1. CH3I/NbSi2(10-12) (Si-terminated): detailed balance with unit sticking on optB88-vdW//rev-vdW-DF2 (remark: the same calculation in rev-vdW-DF2 missed its lab check on binding energies) log10(k_des/s⁻¹) at 200 °C 8.5, log10(k_des/s⁻¹) at 300 °C 9.6, log10(k_des/s⁻¹) at 400 °C 10.3
2. CH4 adsorbed on δ-Ni2Si(100) (b < a < c setting) with Ni termination: detailed balance with unit sticking on r2SCAN+rVV10//rev-vdW-DF2 (remark: the same calculation in rev-vdW-DF2 missed its lab check on binding energies) log10(k_des/s⁻¹) at 200 °C 10.1, log10(k_des/s⁻¹) at 300 °C 10.6, log10(k_des/s⁻¹) at 400 °C 10.9
3. cyclo[C(CH2CH3)CH2CH2CH2CH2CH]* on Ru(0001): detailed balance with unit sticking on rev-vdW-DF2 (remark: this method missed its lab check on binding energies) log10(k_des/s⁻¹) at 200 °C 1.2, log10(k_des/s⁻¹) at 300 °C 4.1, log10(k_des/s⁻¹) at 400 °C 6.2
4. PF3 adsorbed on Al-terminated RuAl(100): detailed balance with unit sticking on optB88-vdW//rev-vdW-DF2 (remark: the same calculation in rev-vdW-DF2 missed its lab check on binding energies; an adsorbate has partly split; some starts fell apart, so it may be short-lived) log10(k_des/s⁻¹) at 200 °C -4.2, log10(k_des/s⁻¹) at 300 °C -0.7, log10(k_des/s⁻¹) at 400 °C 1.7
5. SiCl2I2(ads) on the mixed Si–Ti termination of C54-TiSi2(131) (unit cell edges a < b < c): detailed balance with unit sticking on rev-vdW-DF2 (remark: this method missed its lab check on binding energies; an adsorbate has partly split; some starts fell apart, so it may be short-lived) log10(k_des/s⁻¹) at 200 °C -10.9, log10(k_des/s⁻¹) at 300 °C -6.1, log10(k_des/s⁻¹) at 400 °C -2.8
6. C2H2/CoAl(110) with mixed Al/Co termination: detailed balance with unit sticking on rev-vdW-DF2 (remark: this method missed its lab check on binding energies) log10(k_des/s⁻¹) at 200 °C -15.0, log10(k_des/s⁻¹) at 300 °C -9.4, log10(k_des/s⁻¹) at 400 °C -5.5
7. Rh(211) with adsorbed Rh(CH2CHCH2)3: detailed balance with unit sticking on rev-vdW-DF2 (remark: this method missed its lab check on binding energies; some starts fell apart, so it may be short-lived) log10(k_des/s⁻¹) at 200 °C -28.5, log10(k_des/s⁻¹) at 300 °C -20.4, log10(k_des/s⁻¹) at 400 °C -14.7
8. Ni(111) slab with adsorbed atomic Cl: detailed balance with unit sticking on rev-vdW-DF2 (remark: this method missed its lab check on binding energies) log10(k_des/s⁻¹) at 200 °C -24.0, log10(k_des/s⁻¹) at 300 °C -17.3, log10(k_des/s⁻¹) at 400 °C -12.6